crystal; space group; system; method; remark; result
monoclinic HfO2; P21/c; P on Hf's site, in its lowest form at each charge; HSE06; not checked against measurements; "lowest principal value of the elastic dipole (positive if it expands the crystal) (charge +1, Fermi level at the valence band top) -12.1 eV; middle principal value of the elastic dipole (positive if it expands the crystal) (charge +1, Fermi level at the valence band top) 7.7 eV; highest principal value of the elastic dipole (positive if it expands the crystal) (charge +1, Fermi level at the valence band top) 13.4 eV"
θ-CuAl2; I4/mcm, #140; substitutional Cd on the Cu site; RPBE; not checked against measurements; "lowest principal value of the elastic dipole (positive if it expands the crystal) 8.1 eV; middle principal value of the elastic dipole (positive if it expands the crystal) 8.1 eV; highest principal value of the elastic dipole (positive if it expands the crystal) 10.5 eV"
α-Al2O3; R-3c, #167; substitutional Mn on the Al site, lowest-energy configuration for each charge state; HSE06; "the supercell may bias an open shell's anisotropy; not checked against measurements"; "lowest principal value of the elastic dipole (positive if it expands the crystal) (charge +1, Fermi level at the valence band top) -0.8 eV; middle principal value of the elastic dipole (positive if it expands the crystal) (charge +1, Fermi level at the valence band top) -0.8 eV; highest principal value of the elastic dipole (positive if it expands the crystal) (charge +1, Fermi level at the valence band top) 7.3 eV"
Si; -; Ni interstitial defect, lowest-energy configuration for each charge state; DD-r²SCAN; -; "lowest principal value of the elastic dipole (positive if it expands the crystal) (charge 0) 1.9 eV; middle principal value of the elastic dipole (positive if it expands the crystal) (charge 0) 1.9 eV; highest principal value of the elastic dipole (positive if it expands the crystal) (charge 0) 4.3 eV"
GaN; -; pair made of a N self-interstitial and a N self-interstitial, lowest-energy configuration for each charge state; DD-r²SCAN; not checked against measurements; "lowest principal value of the elastic dipole (positive if it expands the crystal) (charge +1, Fermi level at the valence band top) 9.2 eV; middle principal value of the elastic dipole (positive if it expands the crystal) (charge +1, Fermi level at the valence band top) 20.4 eV; highest principal value of the elastic dipole (positive if it expands the crystal) (charge +1, Fermi level at the valence band top) 45.8 eV"
monoclinic InGaZnO4; P2/m, #10; pair made of a missing In atom and a Ga antisite on the Zn site, ordered cations, ground-state configuration in each charge state; r2SCAN; not checked against measurements; "lowest principal value of the elastic dipole (positive if it expands the crystal) (charge -2, Fermi level at the valence band top) -5.2 eV; middle principal value of the elastic dipole (positive if it expands the crystal) (charge -2, Fermi level at the valence band top) -1.5 eV; highest principal value of the elastic dipole (positive if it expands the crystal) (charge -2, Fermi level at the valence band top) -1.3 eV"
monoclinic HfZrO4; Pc, #7; substitutional Zn on the Hf site, alloy with ordered site occupancies, energetically preferred defect structure taken separately for each charge; DD-r²SCAN; "a doubtful state; not checked against measurements"; "lowest principal value of the elastic dipole (positive if it expands the crystal) (charge 0) -1.0 eV; middle principal value of the elastic dipole (positive if it expands the crystal) (charge 0) 6.3 eV; highest principal value of the elastic dipole (positive if it expands the crystal) (charge 0) 11.8 eV"
zinc-blende GaP; F-43m; vacancy of P next to interstitial H, in its lowest form at each charge; r2SCAN; not checked against measurements; "lowest principal value of the elastic dipole (positive if it expands the crystal) (charge +2, Fermi level at the valence band top) 4.5 eV; middle principal value of the elastic dipole (positive if it expands the crystal) (charge +2, Fermi level at the valence band top) 6.0 eV; highest principal value of the elastic dipole (positive if it expands the crystal) (charge +2, Fermi level at the valence band top) 6.0 eV"
4H-SiC; P63mc; F on C's site next to interstitial F, in its lowest form at each charge; DD-r²SCAN; not checked against measurements; "lowest principal value of the elastic dipole (positive if it expands the crystal) (charge +1, Fermi level at the valence band top) 10.5 eV; middle principal value of the elastic dipole (positive if it expands the crystal) (charge +1, Fermi level at the valence band top) 13.4 eV; highest principal value of the elastic dipole (positive if it expands the crystal) (charge +1, Fermi level at the valence band top) 23.6 eV"
beta-Ga2O3; C2/m, #12; substitutional Fe on the Ga site, lowest-energy configuration for each charge state; DD-r²SCAN; "the supercell may bias an open shell's anisotropy; not checked against measurements"; "lowest principal value of the elastic dipole (positive if it expands the crystal) (charge -1, Fermi level at the valence band top) 5.1 eV; middle principal value of the elastic dipole (positive if it expands the crystal) (charge -1, Fermi level at the valence band top) 5.8 eV; highest principal value of the elastic dipole (positive if it expands the crystal) (charge -1, Fermi level at the valence band top) 8.7 eV"
bixbyite In2O3; -; pair made of a H interstitial defect and substitutional N on the O site, lowest-energy configuration for each charge state; HSE06; not checked against measurements; "lowest principal value of the elastic dipole (positive if it expands the crystal) (charge 0) 2.7 eV; middle principal value of the elastic dipole (positive if it expands the crystal) (charge 0) 3.6 eV; highest principal value of the elastic dipole (positive if it expands the crystal) (charge 0) 4.9 eV"
cubic Ta; Im-3m, #229; pair made of a lattice vacancy and Si on a lattice site, in the most stable geometry along its diffusion pathway; PBEsol; "a rival form or path lies close; this method missed its lab check"; "lowest principal value of the elastic dipole (positive if it expands the crystal) -17.5 eV; middle principal value of the elastic dipole (positive if it expands the crystal) -17.5 eV; highest principal value of the elastic dipole (positive if it expands the crystal) -16.2 eV"
α-quartz GeO2; P3121; vacancy of Ge, in its lowest form at each charge; DD-r²SCAN; "depends on the cell's size; not checked against measurements"; "lowest principal value of the elastic dipole (positive if it expands the crystal) (charge -2, Fermi level at the valence band top) -23.4 eV; middle principal value of the elastic dipole (positive if it expands the crystal) (charge -2, Fermi level at the valence band top) -2.7 eV; highest principal value of the elastic dipole (positive if it expands the crystal) (charge -2, Fermi level at the valence band top) 2.4 eV"
AlAs; -; pair made of a H interstitial defect and a missing As atom, lowest-energy configuration for each charge state; HSE06; not checked against measurements; "lowest principal value of the elastic dipole (positive if it expands the crystal) (charge +2, Fermi level at the valence band top) 2.9 eV; middle principal value of the elastic dipole (positive if it expands the crystal) (charge +2, Fermi level at the valence band top) 4.4 eV; highest principal value of the elastic dipole (positive if it expands the crystal) (charge +2, Fermi level at the valence band top) 4.4 eV"
cubic diamond (C); -; Nb on a lattice site, lowest-energy configuration for each charge state; HSE06; -; "lowest principal value of the elastic dipole (positive if it expands the crystal) (charge +1, Fermi level at the valence band top) 19.1 eV; middle principal value of the elastic dipole (positive if it expands the crystal) (charge +1, Fermi level at the valence band top) 53.6 eV; highest principal value of the elastic dipole (positive if it expands the crystal) (charge +1, Fermi level at the valence band top) 53.6 eV"
ZnO; -; pair made of substitutional N on the O site and substitutional F on the O site, lowest-energy configuration for each charge state; DD-r²SCAN; not checked against measurements; "lowest principal value of the elastic dipole (positive if it expands the crystal) (charge +1, Fermi level at the valence band top) 4.3 eV; middle principal value of the elastic dipole (positive if it expands the crystal) (charge +1, Fermi level at the valence band top) 6.8 eV; highest principal value of the elastic dipole (positive if it expands the crystal) (charge +1, Fermi level at the valence band top) 8.6 eV"